{"compound": "Cd2 Mg1 Se3", "space_group": "P6_3mc", "method": "OFR2", "formation enthalpy [eV per atom]": -0.88}